First-principles data

[ωB97M-V/C-PCM//B3LYP-D4] Si–F bond cleavage in SiH₃-F by H2O in aqueous solution, in neat water with 3 additional explicit waters, associative route (remark: this method missed its lab check): free energy of activation ΔG_act (25 °C, max. rise from reactants or any prior minimum) = 72.8 kJ mol⁻¹, log10 of the Eyring rate constant per bond (s⁻¹) in pure water at 25 °C = 0.0
[DFT-PBEsol] AlN(10-10), with one NH2 on each top Al and one H on each top N, band of the rock of CH3 bonded to N (mixed with the rock of CH3 bonded to C; the 2nd highest in wavenumber of 3 such; 5 modes per cell) at the reacting site after the step N-H* + Hf(NEtMe)4 → N-Hf(NEtMe)3* + HNEtMe, 0.9 nm² cell (remark: the product may have lower forms): ω_harm (intensity-weighted mean) = 1110 cm⁻¹
[RPBE//rev-vdW-DF2] an adlayer of CH3C on Si-terminated C54-TiSi2(111), 1.36 nm² cell (remark: not checked against measurements; the surface itself rearranges; at best metastable in rev-vdW-DF2): ΔE_f per adsorbate at 10.3 nm^-2 vs. CH₄(g) and H₂(g), mean = 3.26 eV
[HISS] oxygen vacancy near the a-Al₂O₃/a-InGaZnO₄ interface, a-InGaZnO₄ side of interface 1, d = 0.2 Å (remark: one site in one model; a metastable level in HSE06; the glass itself may hold the carrier; the same calculation in HSE06 missed its lab check): (+1/0) charge transition level above the VBM of amorphous InGaZnO₄ = 2.70 eV
[rev-vdW-DF2//r²SCAN+rVV10] alpha-cristobalite SiO₂ (101) surface, single silanol coverage 4.9 /nm², reaction O-Si(nPr)(OMe)2* + H → O-Si(nPr)(OMe)* + MeOH (ligand's removal by a hydrogen atom; following O-H* + Si(nPr)(OMe)3 → O-Si(nPr)(OMe)2* + MeOH; the grafted Si is bonded to one O of the surface), 1.63 nm² supercell (remark: not checked against measurements): barrier height referenced to the adsorbed state = 0.96 eV, ΔE_TS with reactants at infinite separation as reference = 0.91 eV, reverse barrier from the adsorbed products = 0.67 eV, effective energy barrier including the desorption step (largest climb from any state to any later state) = 0.96 eV
[DFT-r2SCAN] Al at the Σ9 (221)[11̄0] symmetric tilt boundary in face-centred cubic Ir, replacing Ir, 1.13 solute atoms per nm²: shortest Al–Ir interatomic distance = 2.62 Å, Bader-analysis charge state of the aluminum solute (negative = electrons gained) = 2.32 e, additional expansion perpendicular to the boundary plane vs. the clean boundary = -0.01 Å
[LAK + a Boltzmann-Landauer line model] polycrystalline hcp Ru interconnect line with a 1 nm nonconducting liner, trench twice as deep as wide, 295 K, diffuse walls, grain length a third of the conductor's width (remark: not checked against measurements; some of the line model's inputs missed their lab checks; the functionals differ widely on the bulk resistivity; the grain boundaries' resistance may not be converged): resistance per length, 12 nm wide trench = 1460 Ω/μm
[RPBE ΔSCF on r²SCAN+rVV10 geometries] bare Mo(110) slab, F atom (in C4F4; bonded to C, and to Mo of the surface; one of 2 alike) of reacted hexafluorobutadiene (split into C4F4 (on Mo) and 2 × F (on Mo)), coverage 0.89 × 10¹⁴ cm⁻² (remark: not checked against measurements; other products may be lower): F 1s XPS chemical shift from F in the 1.31 Å F–C bond of gas-phase C₄F₆ (work function of the adsorbate-free surface added) = -4.90 eV
[transition-state theory on rev-vdW-DF2//r²SCAN+rVV10] W(110) (clean surface), MoCl5 adsorbed on a full inhibitor layer of (dimethylamino)dimethyl(octyl)silane (bound by SiMe2(nOct)(NMe2) → SiC11H26N* + CH3*; 1.3 per nm²), less one molecule per cell,, surface cell area 1.48 nm² (remark: not checked against measurements; the inhibitors move aside, over an unknown barrier; with estimated vibrations): Arrhenius E_a for molecular desorption at 400 °C = 6.25 eV, decadic logarithm of the molecular desorption rate constant in s⁻¹ at 250 °C = -41.6, decadic logarithm of the molecular desorption rate constant in s⁻¹ at 400 °C = -28.1, decadic logarithm of the molecular desorption rate constant in s⁻¹ at 550 °C = -19.6
[LAK on r²SCAN geometries] amorphous InGaZnO₄ with a low mass density of 4.75 g cm⁻³, In atom (bonded to 5 O; 2.75 Å from the defect) at an O vacancy (charge +2; the missing O was bonded to 3 In; nearest metals In at 2.3 Å, In at 2.5 Å, In at 2.7 Å, Ga at 3.2 Å and Ga at 3.6 Å) (remark: such values missed their lab check, which had only other elements; a learned potential made the glass): ¹¹⁵In quadrupolar coupling constant C_Q = 291 MHz
[RPBE//r²SCAN+rVV10] InF₃(011̄2) facet, reaction In* + F* + SiI4(g) → InI* + SiFI3(g) at a top In atom (originally bonded to 6 F), 1.17 nm² supercell (remark: not checked against measurements): reaction energy of the ligand uptake step = -0.93 eV
[r²SCAN+rVV10] anatase TiO2 with 2 Sc for Ti and 1 O vacancy in 24 formula units, lowest arrangement found, stress-free, space group Pmm2 (remark: not checked against measurements): effective CN of Sc atoms = 5.6, maximum Sc displacement from the ideal position = 0.06 Å, maximum O displacement from the ideal position = 0.44 Å
[DFT-r2SCAN] amorphous In-Ga-Zn-O (In:Ga:Zn = 1:3:2), O atom (bonded to 2 In, 1 Ga and 1 Zn; 3.29 Å from the defect) at an O vacancy holding one H (charge -1; as H on metal; the missing O was bonded to 2 In, 1 Ga and 1 Zn; nearest metals Ga at 1.8 Å, In at 1.9 Å, Zn at 2.6 Å, In at 3.0 Å and Ga at 3.6 Å) (remark: not checked against measurements; a learned potential made the glass; it may ionize in a larger cell; metals trap two of the electrons, and in HSE06 such forms are almost never as stable as charge +1; without the cell's charged background, about 0.2 eV higher per unit of positive charge; with the core hole its sign may differ): initial-state oxygen 1s core-electron binding energy minus its mean value in the film without defects = 0.09 eV, O 1s binding energy shift in the initial-state approximation, relative to the same atom without the defect = -0.17 eV
[DFT-r2SCAN] amorphous In-Ga-Zn oxide (In:Ga:Zn = 10:1:1), Ga atom (bonded to 5 O; 3.41 Å from the defect) at interstitial H (charge -1; as H on metal; nearest metals In at 2.0 Å, In at 2.0 Å, In at 2.5 Å, In at 3.0 Å and Zn at 3.1 Å) (remark: not checked against measurements; a learned potential made the glass; usually not the lowest form at this charge; without the cell's charged background, about 0.2 eV higher per unit of positive charge; with the core hole its sign may differ): initial-state gallium 1s core-electron binding energy minus its mean value in the film without defects = -0.08 eV, Ga 1s binding energy shift in the initial-state approximation, relative to the same atom without the defect = -0.13 eV
[ωB97M-V//ωB97X-D3(BJ)] unimolecular decomposition TaF₂(OH)⁻ → F⁻ + TaF(OH) in vacuum (remark: not checked against measurements; a ground state's spin is unsure): D(0 K) = 3.86 eV
[r²SCAN with semicore states] Ga₂O₃ in the amorphous phase, O atom (bonded to 3 Ga at 1.82 to 1.91 Å), quenched, defect-free, sample ID 3 (remark: such values missed their lab check; a learned potential made the glass): C_Q(¹⁷O) = 3.79 MHz